DFT results

Calculations on a two-dimensional structure of ordered Bi₂Te₁.₅Se₁.₅ (biaxial in-plane strain ε = +1.5%) with RPBE yield an ionization energy of 5.37 eV.
Calculations on PtMoSe₂Te₂ (space group P3m1, no. 156) with DFT-LDA (remark: doubtful) yield a density of states N(E) averaged over approximately E_F ± 0.2 eV of 0.345 states/eV per atom.
With GGA-PBE, we obtain for VTiGe₂ (space group Pmmm, no. 47) (at 6 GPa) a density of states N(E) averaged over approximately E_F ± 0.2 eV of 0.721 states/eV per atom.
With GGA-PBEsol, we obtain for ordered Zr₀.₂Ti₀.₈N (space group I4/m, no. 87) (-1% equibiaxial strain in (001)) a density of states N(E) averaged over approximately E_F ± 0.2 eV of 0.394 states/eV per atom, an E_strain of 4.491 meV per atom and a direction-averaged in-plane stress σ_ip (positive for tension) of -7.393 GPa.
Calculations on Pb₂RbCsBr₆ (space group P4/mmm, no. 123) with PBE+D3(BJ) yield a theoretical VBM–CBM gap of 1.78 eV.
With r²SCAN, we obtain for ordered Ge₀.₁₂₅Si₀.₈₇₅ (space group Amm2, no. 38) a cell volume per atom of 20.4 Å3/atom.
With r2SCAN+rVV10, we obtain for PdSe₂ (space group Pa-3, no. 205) (relaxed from the Pbca structure) a density of states N(E) averaged over approximately E_F ± 0.4 eV of 0.538 states/eV per atom, a Hill-averaged shear modulus G_H of 18.63 GPa, a Hill-averaged Young's modulus of 52.55 GPa, a C11 of 110.9 GPa, a C12 of 91.42 GPa and a C44 of 28.69 GPa.
Calculations on a two-dimensional structure of ordered SnS₀.₅Se₀.₅ (same cell size and shape as Ge₂SSe) with GGA-PBEsol yield an ionization energy of 4.22 eV.
With PBE+U, we obtain for LiSrVF6 (space group P-31c) a net magnetic moment μ of 0.22 Bohr magnetons per atom.
Calculations on Sc3InAl2N6 (space group Cm) with SevenNet-l3i5 (machine-learned potential) yield a cell volume per atom of 10.8 Å3/atom.
With PW91, we obtain for ZrHfCo₄Si₄ (space group Cmmm, no. 65) (under +3.6% shear between [010] and [100]) a density of states N(E) averaged over approximately E_F ± 0.2 eV of 0.498 states/eV per atom.
Calculations on defect chalcopyrite Ga₂HgS₄ (under uniaxial strain of +1% in the [001] direction) with HSE06@PBE yield a theoretical VBM–CBM gap of 2.68 eV. When unstrained Ga2HgS4 (I-4) is measured, the band gap is 2.84 eV (single crystal, photoelectric measurements).
With TPSS, we obtain for SiC (space group Cm, no. 8) a ΔE_f of 0.26 eV/atom. In experiments on SiC (cubic, beta, F-43m), the formation enthalpy is -65.3 kJ/mol (298.15 K).
With MACE-MPA-0 (machine-learned potential), we obtain for Al₂BiScO₆ (space group P-3m1, no. 164) (remark: without LO-TO splitting) a highest Γ-point phonon frequency of 766 1/cm.
Calculations on AlInSc₂O₆ (space group P-6m2, no. 187) with SCAN yield a cell volume per atom of 11.7 Å3/atom.
Calculations on SnGeSi (space group P3m1, no. 156) (under uniaxial strain of -2.4% in the [0001] direction) with GGA-PBE yield a cell volume per atom of 26.2 Å3/atom.